{"formula": "NaLiSrBr4", "sg": "Cm", "case": "at 1 gigapascals", "xc": "PET-OMAD-S (machine-learned potential)", "lowest optical phonon at the zone centre (negative if imaginary) [cm⁻¹]": 33.95}
{"formula": "CaScLi2Ga2", "sg": "P-3m1", "case": "(0001) biaxial strain, ε = +3%", "xc": "r²SCAN", "remark": "without LO-TO splitting", "highest zone-center phonon [cm⁻¹]": 369}
{"formula": "V6Mo3MnCr2", "sg": "Cmmm", "case": "uniaxial [010] strain of +2.4%, laterally clamped", "xc": "HSE12s+SOC", "density of states within about 0.4 eV of the Fermi level [states/eV per atom]": 0.614}
{"formula": "Sn3Ge2Si7", "sg": "Cm", "xc": "HSE06", "calculated smallest direct gap [eV]": 0.471}
{"formula": "PtCu2Al", "sg": "P4/mmm", "xc": "r²SCAN+SOC", "remark": "doubtful: it includes the strain energy of another functional's geometry", "formation energy [eV per atom]": -0.49}
{"formula": "BeZnGe2As4", "sg": "I-4", "case": "+2.25% shear strain between [100] and [001]", "xc": "HSE06", "mean distance to the nearest neighbour [Å]": 2.333, "shortest distance from As to its first shell of neighbours [Å]": 2.263, "longest distance from As to its first shell of neighbours [Å]": 2.459}
{"formula": "MgZn2P2", "sg": "P-3m1", "xc": "PBEsol", "lowest optical phonon at the zone centre (negative if imaginary) [cm⁻¹]": 97.20, "mean lattice thermal conductivity at 300 K [W/(m K)]": 3.928, "lattice thermal conductivity across the c axis at 300 K [W/(m K)]": 4.338, "lattice thermal conductivity along the c axis at 300 K [W/(m K)]": 3.107, "mean lattice thermal conductivity at 300 K with a single isotope of each element [W/(m K)]": 3.983}
{"formula": "CaMg2Te3", "sg": "Cmcm", "xc": "HSE06", "calculated band gap [eV]": 2.17}
{"formula": "MnIrCu2", "sg": "I4/mmm", "xc": "r²SCAN", "density [g/cm³]": 12.09, "mean distance to the nearest neighbour [Å]": 2.602, "lattice constant a [Å]": 3.679, "lattice constant c [Å]": 7.598, "mean distance from the Ir site to its 12 nearest neighbours [Å]": 2.630}
{"formula": "SrSc2HfO6", "sg": "R-3", "xc": "r²SCAN", "calculated band gap [eV]": 5.00}
{"formula": "Ca2IrAgN", "sg": "P4/mmm", "xc": "rev-vdW-DF2", "density of states within about 0.4 eV of the Fermi level [states/eV per atom]": 0.386}
{"formula": "Zr2PdAl3", "sg": "R-3m", "case": "+3% strain applied along the [1-100] axis", "xc": "r²SCAN", "mean transverse strain [%]": -0.623}
{"formula": "SrAgPt2Sn", "sg": "I-4m2", "xc": "SCAN", "density of states within about 0.2 eV of the Fermi level [states/eV per atom]": 0.432}
{"formula": "Ti4NbS5Se5", "sg": "P3m1", "xc": "HSE06", "calculated band gap [eV]": 0.00}
{"formula": "PdCuZn2", "sg": "Fm-3m", "xc": "GAM", "formation energy [eV per atom]": -0.34}
{"formula": "Cd3SeC3", "sg": "P-6m2", "xc": "HSE06", "volume [Å³ per atom]": 16.6}
{"formula": "InSbTe4", "sg": "C2/m", "xc": "HSE06", "calculated band gap [eV]": 0.00}
{"formula": "CaMgSi3", "sg": "Pmn21", "xc": "TM", "volume [Å³ per atom]": 21.9}
{"formula": "Zn3Pt6CoNi2", "sg": "C2/m", "xc": "GAM", "formation energy [eV per atom]": -0.31}
{"formula": "1T-tantalum(IV) telluride", "sg": "P-3m1", "xc": "vdW-DF2", "density of states within about 0.2 eV of the Fermi level [states/eV per atom]": 0.772, "mean Fermi velocity [10⁵ m/s]": 3.707}
{"formula": "TaNbWMo", "sg": "I4/mmm", "case": "(001) plane strained biaxially by -1.5%, remaining dimensions unchanged", "xc": "MACE-MPA-0 (machine-learned potential)", "lowest optical phonon at the zone centre (negative if imaginary) [cm⁻¹]": 130.2}
{"formula": "HgZn4Se2Te3", "sg": "R3m", "case": "-2.4% strain applied along the [11-20] axis", "xc": "PET-OMat-S+D3(BJ) (machine-learned potential)", "remark": "without LO-TO splitting", "highest zone-center phonon [cm⁻¹]": 217}
{"formula": "LiInRuH6", "sg": "P312", "xc": "LDA", "hole mass (harmonic mean over directions) [m_e]": 1.250, "elastic constant C11 [GPa]": 151.5, "elastic constant C12 [GPa]": 83.55, "elastic constant C13 [GPa]": 8.89, "elastic constant C33 [GPa]": 54.80}
{"formula": "Cd3ZnSe4", "sg": "Amm2", "case": "sheared by +3.6% between the [010] and [100] axes", "xc": "PBEsol", "calculated smallest direct gap [eV]": 0.496}